Calculated properties

the formation of [HfCl(OH)5]²⁻ from [Hf(OH)6]²⁻, Cl⁻ and H⁺ in aqueous solution with release of H2O was studied in DLPNO-CCSD(T)/CBS//B3LYP-D4 plus ωB97M-V/SMD solvation with no outer waters and a literature proton hydration energy (remark: not checked against measurements, and ωB97M-V/SMD's mean absolute error on binding constants is 8.1 log units), where its decimal logarithm of the equilibrium constant K at 25 °C equals 16.2.

Within r2SCAN + Boltzmann transport with a constant relaxation time, NbTe4 (niobium tetratelluride) in P4/mcc (r2SCAN-relaxed structure) (remark: this method missed its lab check on Hall coefficients for a constant mean free path; without dispersion, so weakly bound layers or chains may lie too far apart; so anisotropic that a polycrystal's value can lie far from the mean) is found to have an ordinary R_H (B ∥ a, B → 0, 295 K) of -7.01 ×10⁻¹⁰ m³/C, a 295 K low-field ordinary Hall coefficient (B along c, electrons negative, holes positive) of -42.6 ×10⁻¹⁰ m³/C and an ordinary ⟨R_H⟩ (295 K, B → 0, orientation average) of -18.9 ×10⁻¹⁰ m³/C.

Within r2SCAN + T-matrix and Boltzmann transport, Mg_{C} in 4H-silicon carbide (4H, Mg_C(k), q = +2, 2 unpaired spins, relaxed off-center, no phonon–carrier scattering, n_def = 1×10²⁰ cm⁻³, orientational average) (remark: this method missed its lab check on dopants that give free carriers; the defect's scattering is probably a little low; leaves out scattering by the defect's spin or reorientation; may not be converged in the phonon mesh) is found to have a 200 K lattice thermal conductivity of 256 W/(m K), a 400 K lattice thermal conductivity of 118 W/(m K) and a 600 K lattice thermal conductivity of 83.3 W/(m K).

Within DFT-r2SCAN, B at a vacancy trap on the Ti sublattice of TiAl3 (titanium trialuminide) in I4/mmm (B coordination: 5 Al + 3 Ti, off-lattice host Al) (remark: rough, from a coarse k-mesh) is found to have a relaxation volume of -3.9 Å^3.

Na_{i} in trigonal yttrium oxyfluoride (under the most favourable growth conditions for the dopant, Δμ_Na = 0 eV relative to the elemental phase) was studied in r2SCAN with HSE06 band edges (remark: a lower state may be missing; not checked against measurements), where its defect formation energy ΔH_D,q (q = +1, E_F = E_V) equals -3.13 eV and its energy of defect formation with the Fermi level at the gap centre equals 0.19 eV.

An O atom (neighbours Ga at 1.83 Å (which has 4 O), Zn at 1.86 Å (4 O), In at 2.17 Å (6 O); 2.95 Å from the defect) at an O vacancy (charge 0; the missing O was bonded to 2 In and 1 Zn; nearest metals In at 1.6 Å, In at 2.3 Å, Ga at 2.8 Å, Zn at 2.9 Å and Ga at 3.4 Å) in amorphous mixed oxide of indium, gallium and zinc in the atomic proportions 3:2:1 was studied in HSE06 ΔSCF on r2SCAN geometries (remark: not checked against measurements; a learned potential made the glass), where its E_B(O 1s) − ⟨E_B(O 1s, defect-free film)⟩ equals 0.02 eV.

A Zn atom (bonded to 4 O; to 5 O without the defect; 2.51 Å from the defect) at an O vacancy (charge +2; the missing O was bonded to 2 In, 1 Ga and 1 Zn; nearest metals In at 2.3 Å, In at 2.3 Å, Zn at 2.5 Å, Ga at 2.9 Å and In at 3.3 Å) in amorphous mixed oxide of indium, gallium and zinc in the atomic proportions 5:1:3 was studied in HSE06 on r2SCAN geometries (remark: such values missed their lab check; a learned potential made the glass; the structure isn't a minimum in HSE06; includes a lasting rearrangement of the glass), where its ⁶⁷Zn NMR quadrupolar coupling parameter C_Q equals 44.5 MHz.

Within DFT-r2SCAN, a regular Si-O bond near the interface of Si4O5N2 on Si(001) (0.7 Å into the Si from interface 1, total charge 0, reaction: Si-O + HF → Si-F + H-O) (remark: one path at one site in one model; not checked against measurements) is found to have an activation energy of the forward reaction of 0.41 eV, a reverse barrier of 1.43 eV and an energy difference between final and initial states, E_f − E_i of -1.01 eV.

a reconstructed, initially clean β-Ga2O3(010) slab with 2 Br substituted for each of 5.1 O atoms per nm² (1.37 nm² surface cell) was studied in r2SCAN+rVV10 (remark: a rebuilt layer, which a real surface needn't reach), where its ⟨q_Bader⟩ before modification, surface Ga sites taking up 1 added Br equals 1.95 e, its q_Ga from Bader analysis, averaged over surface Ga with 1 bonded added Br, after modification equals 1.85 e, its ⟨d(Ga–O)⟩ of the intact back bonds before modification for surface Ga bonded to 1 of the added Br atoms equals 1.942 angstrom and its d_bb(Ga–O), mean over intact back bonds, after modification, surface Ga bonded to 1 added Br equals 1.920 angstrom.

The (V_{Zn} + Sn_{Zn}) complex in wurtzite zinc oxide in P63mc (charge +2, spin 1, about Cs symmetry, nucleus: O with 4 Zn at 1.95 to 1.99 Å, 3.0 Å from the atom with the most spin, mean of 2 alike) was studied in DFT-HSE06, where its ¹⁷O isotropic hyperfine coupling constant equals -2.41 MHz, its ¹⁷O axial hyperfine parameter b with A∥ = a + 2b equals -3.27 MHz, its ¹⁷O quadrupole coupling constant equals -0.60 MHz, its nuclear quadrupole coupling asymmetry η equals 0.57, its local spin population from Voronoi analysis equals 0.035 electrons and its s-projected spin magnetization within the atom's PAW sphere equals 0.001 electrons.

An O atom (in C8H10O2Ru; bonded to C, and to Co of the surface; one of 2 alike) of the adsorbed product of the step Ru(dmbd)(CO)3 → Ru(dmbd)(CO)2* + CO* (dmbd = 2,3-dimethylbutadiene) on bare Co(0001) surface (surface coverage 1.19 nm⁻²) was studied in r2SCAN ΔSCF on r2SCAN+rVV10 geometries (remark: its lab check passed, but had no case like this; the product may have lower forms), where its binding energy of the O 1s photoemission line (zero at the Fermi level, calibrated using one measured line) equals 530.83 eV.

Within r2SCAN+rVV10, HfCl4 adsorbed on a full inhibitor layer of butanethiol (bound by BuSH + OH* → C4H9S* + H2O; 3.1 per nm²) on a-Ta2O5 with an OH site density of 4.7 sites/nm² (1.27 nm² supercell) (remark: one patch of a glass that a learned potential made; the slab has a lower form) is found to have a minimum Cl(molecule)–Ta(surface) distance of 2.96 angstrom, a d_min(Hf_molecule–S_inhibitor) of 2.72 angstrom, a minimum Hf(molecule)–O(surface) distance of 2.25 angstrom, a h(Hf) of the precursor above the uppermost heavy atom of the unperturbed layer of -2.1 angstrom and a q_Bader of the adsorbed molecule of -0.11 e.